Calculated properties

Y2PtTe (R3m) by r²SCAN -> average DOS within approximately ±0.2 eV of the Fermi level 0.294 states/eV per atom, mean Fermi velocity ⟨vF⟩ 3.551 10⁵ m/s
SrAu2Zn2(100) slab (I4/mmm, no. 139), 6.3 Å film by GGA-PBEsol (remark: doubtful) -> average DOS within approximately ±0.2 eV of the Fermi level 0.387 states/eV per atom
SrZn2Sn2 (P2_1/m, no. 11) by HSE -> average DOS within approximately ±0.2 eV of the Fermi level 0.162 states/eV per atom
Ni3Si4(010) slab (C2/m, no. 12), 7.2 Å film by AM05 -> average DOS within approximately ±0.2 eV of the Fermi level 0.516 states/eV per atom
CrMn2Co(110) slab (P4/mmm, no. 123), 6.0 Å film by r²SCAN (remark: doubtful) -> average DOS within approximately ±0.2 eV of the Fermi level 0.604 states/eV per atom, spin polarization near EF -29.06 %, maximum atom-resolved spin moment 3.427 μ_B
Y6RuSb2(10-10) slab (P-62m, no. 189), 14.1 Å film by HSE12s -> average DOS within approximately ±0.2 eV of the Fermi level 0.732 states/eV per atom
Co3GaAl2 (P4/mmm) by GGA-PBEsol -> average DOS within approximately ±0.2 eV of the Fermi level 0.556 states/eV per atom, G_Hill 109.1 GPa, Hill-averaged Young's modulus 276.2 GPa, second-order elastic constant C11 291.7 GPa, second-order elastic constant C12 150.8 GPa, second-order elastic constant C13 147.5 GPa
MgZnGa (C2/m), (010) surface, 8.5 Å film by r²SCAN (remark: doubtful) -> average DOS within approximately ±0.2 eV of the Fermi level 0.417 states/eV per atom
YCu4Zn2(100) slab (I4/mmm, no. 139), 6.4 Å film by GGA-PBEsol -> average DOS within approximately ±0.2 eV of the Fermi level 0.472 states/eV per atom
Ru3Ni(11-20) slab (P-6m2, no. 187), 6.7 Å film by GGA-PBEsol -> average DOS within approximately ±0.2 eV of the Fermi level 1.434 states/eV per atom
Zr2TaGe2(100) slab (P4/mbm, no. 127), 10.4 Å film by WC -> average DOS within approximately ±0.2 eV of the Fermi level 0.859 states/eV per atom
Sc3RuRh2Ga3 (P-62m), (10-10) surface, 12.6 Å film by GGA-PBEsol -> average DOS within approximately ±0.2 eV of the Fermi level 0.620 states/eV per atom
NiCu (P63/mmc), (10-10) surface, 8.6 Å film by r²SCAN -> average DOS within approximately ±0.2 eV of the Fermi level 0.857 states/eV per atom, spin polarization near EF -59.58 %, maximum atom-resolved spin moment 0.749 μ_B
L12 ScRh3(111) slab, 4.5 Å film by r²SCAN+SOC -> average DOS within approximately ±0.2 eV of the Fermi level 1.539 states/eV per atom
Nb2WMo, (110) film, about 9 Å thick, with Cr for the outermost Mo by r²SCAN -> average DOS within approximately ±0.2 eV of the Fermi level 0.884 states/eV per atom, spin polarization near EF 0.44 %, maximum atom-resolved spin moment 2.996 μ_B
Sn2S2SeTe (Pm, no. 6), 2D slab, 2 layers by PBEsol+D3(BJ) -> average DOS within approximately ±0.2 eV of the Fermi level 0.155 states/eV per atom
SrIrZnSn(11-20) slab (R3m, no. 160), 4.4 Å film by r²SCAN (remark: doubtful) -> average DOS within approximately ±0.2 eV of the Fermi level 0.422 states/eV per atom
Nb5In2(001) slab (C2/m, no. 12), 14.7 Å film by HSE -> average DOS within approximately ±0.2 eV of the Fermi level 0.697 states/eV per atom
LaPdGa(10-10) slab (P-62m, no. 189), 18.6 Å film by HSE -> average DOS within approximately ±0.2 eV of the Fermi level 0.554 states/eV per atom
MoRu2, (0001)-oriented film, about 13 Å thick, with Ni for the outermost Ru by r²SCAN -> average DOS within approximately ±0.2 eV of the Fermi level 0.873 states/eV per atom
Mg2PdAu8 (C2/m), (001) surface, 6.2 Å film by GGA-PBEsol -> average DOS within approximately ±0.2 eV of the Fermi level 0.368 states/eV per atom
MgAu6Zn5(001) slab (Immm, no. 71), 13.1 Å film by HISS -> average DOS within approximately ±0.2 eV of the Fermi level 0.225 states/eV per atom
Sr2NiGe(11-20) slab (R3m, no. 160), 10.5 Å film by TM -> average DOS within approximately ±0.2 eV of the Fermi level 0.917 states/eV per atom
TiV3C2P2(11-20) slab (P3m1, no. 156), 7.6 Å film by r²SCAN -> average DOS within approximately ±0.2 eV of the Fermi level 0.624 states/eV per atom
L12 VCo3(311) slab, 5.2 Å film by r²SCAN (remark: doubtful) -> average DOS within approximately ±0.2 eV of the Fermi level 0.874 states/eV per atom, spin polarization near EF -53.05 %, maximum atom-resolved spin moment 2.147 μ_B
Pt5Ag(110) slab (P4/mmm, no. 123), 7.8 Å film by MS-PBEl (remark: doubtful) -> average DOS within approximately ±0.2 eV of the Fermi level 1.419 states/eV per atom
W4Pt5Cu(110) slab (P4/mmm, no. 123), 7.7 Å film by GGA-PBEsol -> average DOS within approximately ±0.2 eV of the Fermi level 0.729 states/eV per atom
Sc4PtNi2Au (R-3m, no. 166) by GGA-PBEsol -> average DOS within approximately ±0.2 eV of the Fermi level 0.672 states/eV per atom, G_Hill 44.00 GPa, Hill-averaged Young's modulus 118.3 GPa, second-order elastic constant C11 188.2 GPa, second-order elastic constant C12 99.60 GPa, second-order elastic constant C13 95.58 GPa
HfAuAg(100) slab (P4/nmm, no. 129), 8.6 Å film by r²SCAN -> average DOS within approximately ±0.2 eV of the Fermi level 0.619 states/eV per atom
La2Au2Al(100) slab (P4/mbm, no. 127), 11.8 Å film by optB88-vdW -> average DOS within approximately ±0.2 eV of the Fermi level 0.719 states/eV per atom
TiAu, (100)-oriented film, about 14 Å thick, with Pt for the outermost Au by GGA-PBEsol -> average DOS within approximately ±0.2 eV of the Fermi level 1.326 states/eV per atom, spin polarization near EF 1.73 %, maximum atom-resolved spin moment 0.393 μ_B
ScRhCoIn (F-43m, no. 216) by GGA-PBEsol -> average DOS within approximately ±0.2 eV of the Fermi level 0.311 states/eV per atom, mean Fermi velocity ⟨vF⟩ 3.582 10⁵ m/s, G_Hill 75.15 GPa, Hill-averaged Young's modulus 194.7 GPa, second-order elastic constant C11 237.8 GPa, second-order elastic constant C12 119.2 GPa